Calculated properties

RbLiCd3O4 in #8 by evGW0@r2SCAN → theoretical Eg 1.99 eV
rocksalt zirconium nitride, -2.4% equibiaxial strain in (111) by HSE06 hybrid DFT (remark: doubtful) → ΔE vs. the undeformed cell 19.50 meV atom⁻¹
Ba2ScSbO6 in #225 by PET-OMAD-S (machine-learned potential) → V/N 13.8 A^3/atom
PtAu in #129, superlattice period 4 + 4 by r2SCAN meta-GGA → bulk resistivity at room temperature 11.7 micro-ohm cm [experiment: Au0.5Pt0.5 (alloy): resistivity 43.5 μΩ cm (quenched single-phase solid solution, approximate maximum near 50% Au)]
CoNi5 in #65 by DFT (PBEsol) → B0 232 GPa
Pt5In in #12 by r2SCAN meta-GGA → V/N 15.9 A^3/atom
ordered MgTe0.25S0.75 in #215 by MS2 (remark: doubtful: it includes the strain energy of another functional's geometry) → mixing energy relative to MgTe and MgS in the F-43m structure 48.16 meV atom⁻¹
VRhGe in #216 by HSE06 hybrid DFT → B0 194 GPa